Calculated properties

[PBEsol] SrNi3 in R-3m: density of states within about 0.4 eV of the Fermi level = 1.241 states/eV per atom
[LDA] CaHgGe in P63/mmc (remark: doubtful): density of states within about 0.4 eV of the Fermi level = 0.206 states/eV per atom
[OFR2] trigonal ZrTiMo2Mg2C2 in No. 156, 2 + 2 superlattice: density of states within about 0.4 eV of the Fermi level = 0.692 states/eV per atom
[PBEsol] Ca4Cu3Ag3Ga2 in R-3m, 2 + 2 superlattice: density of states within about 0.4 eV of the Fermi level = 0.488 states/eV per atom
[optPBE-vdW] BaNiPdGa in P2/m, 1 + 1 superlattice: density of states within about 0.4 eV of the Fermi level = 0.566 states/eV per atom
[r2SCAN] monoclinic HfTaTeSSe2 in No. 6, 1 + 1 superlattice: density of states within about 0.4 eV of the Fermi level = 0.428 states/eV per atom
[r2SCAN] orthorhombic Hf2CdC in No. 63: density of states within about 0.4 eV of the Fermi level = 0.347 states/eV per atom
[TASK] Ba2MgCu3P4 in P-4m2: density of states within about 0.4 eV of the Fermi level = 0.177 states/eV per atom
[BEEF-vdW] tetragonal Ni2CuAuSn8 in No. 123, 1 + 1 superlattice: density of states within about 0.4 eV of the Fermi level = 0.432 states/eV per atom
[PBEsol] monoclinic Sr2Mg4CuAu in No. 12, 2 + 2 superlattice: density of states within about 0.4 eV of the Fermi level = 0.555 states/eV per atom
[rev-vdW-DF2] rhombohedral TiSe2 in No. 166: density of states within about 0.4 eV of the Fermi level = 0.374 states/eV per atom
[r2SCAN] rhombohedral Sc4Os3Ru3Co2 in No. 166, 2 + 2 superlattice: density of states within about 0.4 eV of the Fermi level = 0.776 states/eV per atom, spin polarisation near the Fermi level = -19.65 %, largest spin moment on one atom = 1.483 μB